{"compound": "fcc elemental silver", "system": "orientation-averaged, single crystal, diffuse surface scattering (p = 0)", "method": "r2SCAN + spin-orbit coupling + a Boltzmann size-effect model", "remark": "not checked against measurements", "resistivity of a 5 nm wide square wire at 295 K [micro-ohm cm]": 18.4, "resistivity of a 10 nm wide square wire at 295 K [micro-ohm cm]": 10.1, "resistivity of a 20 nm wide square wire at 295 K [micro-ohm cm]": 5.95, "resistivity of a 50 nm wide square wire at 295 K [micro-ohm cm]": 3.38}
{"compound": "the aqueous cleavage of the Si-N bond of SiF3-NHSiH3 (a cluster model of silicon nitride) by NH2O⁻", "system": "3 further explicit waters, etchant at 1 mol/L, associative path", "method": "ωB97M-V/C-PCM//B3LYP-D4", "remark": "this method missed its lab check; no saddle was found, so a constrained structure stands in for it", "Gibbs energy ΔG of transition state 6 (silicon–nitrogen bond cleavage) at 25 °C referenced to the reactants at infinite separation [kJ mol⁻¹]": -80.5}
{"compound": "a-WO3 surface (4.1 OH nm⁻²) representing the native oxide of tungsten", "system": "reaction Mo(CO)6 → Mo(CO)5* + CO, at a gas pressure of 10 Pa, in a 1.46 nm² simulation cell", "method": "transition-state theory on rev-vdW-DF2//r2SCAN+rVV10", "remark": "this method missed its lab check on sticking probabilities; an approximate top, which may be no true saddle; one patch of a glass that a learned potential made", "log10 of the net turnover frequency in s⁻¹ at 150 °C, neglecting competing reactions": -9.6, "log10 of the net turnover frequency in s⁻¹ at 250 °C, neglecting competing reactions": -7.8, "log10 of the net turnover frequency in s⁻¹ at 350 °C, neglecting competing reactions": -6.4, "log10 of the net turnover frequency in s⁻¹ at 450 °C, neglecting competing reactions": -5.5}
{"compound": "wurtzite ZnO with Se on 4.17% of the anion sites", "system": "stress-free, Zn48O46Se2 cell, single domain", "method": "r2SCAN+rVV10", "remark": "not checked against measurements", "piezoelectric stress coefficient e33 [C/m2]": 1.30, "piezoelectric stress coefficient e31 [C/m2]": -0.62, "piezoelectric stress coefficient e15 [C/m2]": -0.51, "thin-film piezoelectric stress constant e31,f (clamped) [C/m2]": -1.28}
{"compound": "CO2 on the (111) surface of nickel", "method": "detailed balance with unit sticking on rev-vdW-DF2", "remark": "this method missed its lab check on binding energies", "log10 of the thermal desorption rate constant k_des in s⁻¹ at 200 °C": 12.5, "log10 of the thermal desorption rate constant k_des in s⁻¹ at 300 °C": 12.6, "log10 of the thermal desorption rate constant k_des in s⁻¹ at 400 °C": 12.7}
{"compound": "adlayer of atomic F on Ru/Si-terminated CsCl-type RuSi(110)", "system": "0.97 nm² surface supercell", "method": "r2SCAN+rVV10//rev-vdW-DF2", "remark": "not checked against measurements; the surface itself rearranges; at best metastable in rev-vdW-DF2; lies above a mixture of thinner and denser layers in rev-vdW-DF2; may be far too high, as forms that rebuild the surface were set aside", "adlayer formation energy per adsorbate at 15.4/nm², with gas-phase F2 as the reference state [eV]": -3.44}
{"compound": "free-standing (101) slab of tetragonal (P42/nmc) ZrO2 with 3 cation layers", "system": "indices w.r.t. 3.6×3.6×5.2 Å cell, O swapped for 2 F on both sides, 4× per side per 45 Å²", "method": "r2SCAN+rVV10", "remark": "not checked against measurements; it may have no barrier to the lower form; only metastable; the k-mesh can miss a band edge", "electron affinity (EA) based on the bulk conduction band edge, averaged over the top and bottom surfaces [eV]": 5.70}
{"compound": "perovskite SrTiO3 with 1 Sc for Ti and 1 interstitial H in 8 formula units", "system": "lowest arrangement found, stress-free, space group P1", "method": "r2SCAN+rVV10", "remark": "not checked against measurements", "ECN of Ti": 5.6, "maximum Ti displacement from the ideal position [Å]": 0.20, "mean bond distance around Sc [Å]": 2.076, "minimum bond length around Sc [Å]": 2.049, "ECN of Sc": 6, "maximum Sc displacement from the ideal position [Å]": 0.06}
{"compound": "diffusion of the pair of substitutional Si and a vacancy on Ti sites along the Σ3 (111)[1-10] symmetric tilt grain boundary in rock-salt TiN", "method": "DFT (r2SCAN)", "remark": "not checked against measurements", "activation energy for migration along [1-10] [eV]": 3.53, "activation energy for migration along [11-2] [eV]": 3.53, "lowest activation energy for migration along the boundary minus that in the bulk [eV]": -0.17, "migration barrier in the easiest direction minus the bulk's, plus the segregation energy [eV]": -0.04}
{"compound": "the reaction CH3C(CH)O* → CH3CO* + CH* on W(110)", "method": "rev-vdW-DF2", "remark": "this method missed its lab check", "activation energy from the adsorbed reactant [eV]": 0.53}
{"compound": "osmium monosilicide (OsSi)", "space_group": "Pm-3m", "system": "Os self-interstitial", "method": "r2SCAN + dilute-defect thermodynamics", "remark": "not checked against measurements; a host atom left its site as it relaxed; may not be converged with the cell's size", "effective energy of formation of the defect at low temperature, stoichiometric crystal [eV]": 9.54}
{"compound": "reaction Al(CH3CH(CH2)CH3)(N(CH3)2)* → Al(N(CH3)2)* + CH3CH(CH2)CH3* on Al-terminated Al3Ti(110)", "method": "harmonic transition-state theory on rev-vdW-DF2", "remark": "this method missed its lab check on barriers; a lower minimum than the products' lies just after the saddle", "log10 of the site-normalized backward rate constant in s⁻¹ at unit coverages, 300 °C": 12.7}
{"compound": "cleavage of fluorine from surface-bound Al(C2H5)3F, with Al(C2H5)3 and F both staying adsorbed, on RuAl(100) terminated by aluminum", "method": "r2SCAN+rVV10//rev-vdW-DF2", "remark": "this method puts whole depositions too far uphill", "energy of reaction with all species adsorbed separately [eV]": 0.05}
{"compound": "gas-phase reaction V(OiPr)4 + NH3 → V(NH2)(OiPr)3 + iPrOH", "method": "PBE0-D3(BJ)", "remark": "not checked against measurements", "enthalpy change of the reaction at 298 K [kJ mol⁻¹]": 52.0, "reaction entropy ΔS_r (298 K, 1 bar) [J/(mol K)]": 39}
{"compound": "a Si dangling bond (backed by one Ge, one O and one Si) with added S near the interface of HfO2/SiO2 on Si0.75Ge0.25(001) strained to Si", "system": "0.6 Å into the Si0.75Ge0.25 from interface 1, the upper (001) face of Si0.75Ge0.25 against SiO2", "method": "HISS", "remark": "one site in one model; the site was built around H, so may be tight; a lower structure may be missing; not checked against measurements", "passivation reaction energy (negative if exothermic) exchanging atoms with orthorhombic S8 (Fermi level at mid-gap of Si0.75Ge0.25) [eV]": -0.86, "passivation reaction energy (negative if exothermic) from H2S, releasing H2 (Fermi level at mid-gap of Si0.75Ge0.25) [eV]": -0.36}
{"compound": "c-silicon", "system": "substitutional Cu atom, charge state 0, total spin 1/2, point group approx. Cs", "method": "PBEsol on HSE06 geometries", "remark": "not the lowest state that a search found; not HSE06's ground state; a mean over unlike nuclei or directions; may be spin-contaminated; sensitive to the k-mesh", "total spin population on the Cu atoms [electrons]": 0.14, "total spin population on the Si atoms [electrons]": 0.86}
{"compound": "Pca2₁ ZrO2 with 3.12% Sr on cation sites, compensated by vacancies on 1.56% of O sites", "system": "lattice-matched to the polar phase's (111) plane under +1% biaxial strain, own minimum-energy orientation, cation disorder from a single Zr31SrO63 SQS", "method": "r2SCAN+rVV10", "average AIM (Bader) charge of Sr [e]": 1.59, "average AIM (Bader) charge of Zr [e]": 2.69, "average AIM (Bader) charge of O [e]": -1.35}
{"compound": "F on O's site in amorphous InGaZnO4", "system": "at an O site originally bonded to Ga at 2.02 Å, In at 2.11 Å, In at 2.16 Å, In at 2.29 Å", "method": "DD-PBE0", "remark": "a learned potential made the glass; not checked against measurements; one site in one model", "E_c − ε(+/-) [eV]": -1.07}
{"compound": "alpha-aluminum oxide", "space_group": "R-3c", "system": "complex of the O self-interstitial and the O self-interstitial, charge +2, spin 1, about C1 symmetry, nucleus: O with 4 Al at 1.87 to 1.99 Å, 2.41 Å from the atom with the most spin", "method": "DD-PBE0 on HSE06 geometries", "isotropic part of the ¹⁷O hyperfine tensor [MHz]": -7.08, "uniaxial hyperfine constant b of the oxygen-17 nucleus (A∥ = a + 2b) [MHz]": -5.75, "electric quadrupole interaction constant eQV_zz/h of O-17 [MHz]": 1.90, "site spin magnetisation (Voronoi-cell integration) [electrons]": 0.061}
{"compound": "beta-silicon nitride", "system": "Tc replacing Si, charge -1, atom: Si with 4 N at 1.66 to 1.76 Å, 3.0 Å from the defect", "method": "HSE06 ΔSCF on r2SCAN geometries", "remark": "such values missed their lab check; the frozen core may make Si's shifts 10 to 20% too large", "ΔE_B(Si 2p) relative to the perfect crystal [eV]": -0.99}
{"compound": "gallium(III) oxide (Ga2O3)", "space_group": "C2/m", "system": "β-Ga2O3-type structure, b < c < a, β = 104°, equibiaxial tensile strain in the (100) plane, relaxed along the plane normal", "method": "HSE06 on r2SCAN geometries", "remark": "not checked against measurements; in r2SCAN an instability sets in before the peak", "ideal biaxial strength estimated at the r2SCAN peak strain [GPa]": 14.2}
{"compound": "P in place of one Ti atom 4.2 Å below the Al-terminated γ-TiAl(110) surface", "system": "indices of the four-atom cell", "method": "RPBE on rescaled rev-vdW-DF2 geometries", "remark": "the same calculation in rev-vdW-DF2 missed its lab check on pure metals", "energy change on replacing one titanium atom with phosphorus drawn from gaseous PH3 less 3/2 H2, the removed atom going to solid titanium [eV]": 0.00}
{"compound": "cubic diamond (carbon)", "system": "Mg interstitial, chemical potentials referenced to the elemental phases", "method": "rev-vdW-DF2 with HSE06 band edges", "remark": "a lower state may be missing; not checked against measurements", "ΔH_f (E_F = E_VBM + E_g/2) [eV]": 17.62, "favoured charge state with the Fermi energy at the middle of the band gap [e]": 1}
{"compound": "porous carbon-doped oxide (SiCOH) with a methyl-to-silicon ratio of 2:3 (Si27C18O45H54 supercell)", "system": "one HCl molecule, most stable location in one simulation box, center-to-nearest-atom distance in undisturbed glass: 3.01 Å, shortest contact: H···O 1.78 Å", "method": "r2SCAN+rVV10", "remark": "not checked against measurements; the glass is a bond-switching model", "dissolution energy (referenced to the free gas, negative if favorable) [eV]": -0.44, "solution-energy zero-point correction ΔE_ZPE [eV]": 0.05}